Calculated properties

According to r²SCAN+U, the (20-1) surface of LiCoP2O7 (C2) has a H adsorption energy at an anion site of -2.87 eV.
At the r²SCAN level, Co2Pt7 (P63/mcm) shows a ρ of 18.74 g/cm3, an E_hull (compound itself excluded from the hull) of 53 meV atom⁻¹, a cohesive energy of 5.54 eV atom⁻¹ and a density of states at the Fermi energy of 0.90 per eV per atom.
According to r²SCAN, KBiSe2 (Fd-3m) has a clamped-ion permittivity ε∞ computed with the r2SCAN functional of 8.47.
According to r²SCAN, the (001) surface of Ta2WCu (P4/nmm) has a r2SCAN-calculated energy of nondissociative adsorption of H2O of -0.48 eV.
According to r²SCAN+rVV10, xenotime-type holmium arsenate has an electron effective mass of 0.46 m0.
At the r²SCAN level, GaAg4Pt4 (No. 164) shows a volume of 16.7 Å³ per atom.
According to r²SCAN+U, Cu2Ni4Te3O12 (No. 18) has a volume of 12.7 Å³ per atom.
At the r²SCAN level, Li2WO4·H2O (No. 4) shows a volume of 12.3 Å³ per atom.
At the r²SCAN, from the Fermi surface level, full-Heusler TiCo2Si shows a mean intraband plasma frequency of 2.99 eV.
At the r²SCAN+rVV10 level, ZnCaC4 (No. 191) shows a ρ of 3.04 g/cm3, an E_hull (compound itself excluded from the hull) of 71 meV atom⁻¹, a cohesive energy of 5.87 eV atom⁻¹ and a density of states at the Fermi energy of 0.23 per eV per atom.
According to r²SCAN+rVV10, the (001) facet of Cd2SiAs2Br2 (No. 115) has a VBM depth below vacuum of 5.87 eV.
According to r²SCAN+U, Ca2Sb2O7 (calcium pyroantimonate) (No. 227) has a ρ of 5.23 g/cm3 and an E_hull (compound itself excluded from the hull) of 27 meV atom⁻¹.
According to G0W0 with spin-orbit coupling, ordered GeTe0.25Se0.75 (No. 160) has a computed bandgap of 0.31 eV.
At the r²SCAN level, Cr2Zr2GeO12 (Pbcn) shows a bulk modulus of 40 GPa.
According to r²SCAN, Re2VNbBa2O14 (No. 146) has a ρ of 5.59 g/cm3, an E_hull (compound itself excluded from the hull) of 78 meV atom⁻¹ and a cohesive energy of 5.98 eV atom⁻¹.
At the HSE06 level, Ga3AlP4 (P-43m) shows a computed bandgap of 2.29 eV.
At the r²SCAN level, Nb3PdPt6Au2 (Cm) shows a volume of 16.0 Å³ per atom.
At the r²SCAN level, Na2La2AgB3O9 (No. 46) shows an E_form of -2.70 eV atom⁻¹.
At the r²SCAN level, the (112) facet of Ga2Ta (No. 139) (remark: perhaps lowered by a distortion) shows an E_surf of 0.83 J/m².
According to r²SCAN, W4Ti3CsSi14N28 (No. 174) has a ρ of 4.50 g/cm3, an E_hull (compound itself excluded from the hull) of 66 meV atom⁻¹, a cohesive energy of 6.09 eV atom⁻¹ and a density of states at the Fermi energy of 0.08 per eV per atom.
According to r²SCAN, O at an interstitial site in Zr2Ge (No. 140) has a ΔM_tot of the cell on adding one O atom of 0.00 μB.
According to r²SCAN+rVV10, Pd9Zr3Rb2P7 (No. 174) has a net magnetic moment μ of 0.00 μB/atom.
At the r²SCAN level, ordered HfRu2Sn0.5Si0.5 (No. 123) shows a shear elastic modulus of 124 GPa and an elastic modulus (E) of 314 GPa.
According to HSE06, as a correction to r²SCAN+rVV10, the (001) facet of Mo7MnCa2Sr5NaO32 (No. 81) (remark: from the mean of two faces 0.5 eV apart) has a HSE06 ionisation potential (IP) of 8.29 eV and a hybrid-functional (HSE06) electron affinity at the most stable facet of 5.90 eV.
According to HSE06, BeMoN2 (P63mc) has a computed smallest valence-to-conduction band separation at the same k-point of 1.91 eV.
At the r²SCAN level, Li2Si4O9 (lithium tetrasilicate) (No. 15) shows a shear elastic modulus of 47 GPa and an elastic modulus (E) of 113 GPa.
At the r²SCAN level, the (010) facet of Zr3MgCeN6 (No. 11) (remark: may be polar) shows an E_surf of 1.75 J/m².
According to r²SCAN, the (101) facet of Co2FeHf (No. 123) has an electron work function of 4.21 eV.
According to r²SCAN, the (01-13) surface of Ti2TaO2N (P3121) has an E_surf of 2.06 J/m².
According to HSE06, PdCd7Hg8O16 (No. 14) has a computed bandgap of 1.56 eV.
At the r²SCAN level, Ti4LiK2Si8O24 (No. 2) shows a maximum atomic magnetic moment μ_max of 0.59 μB, a magnetisation μ0M of 0.00 T and a lowest energy among non-FM spin configurations, referenced to FM of -1 meV per magnetic atom.
According to r²SCAN, Zn27Sc26 (No. 221) (spin-unpolarized) has a volume of 18.7 Å³ per atom.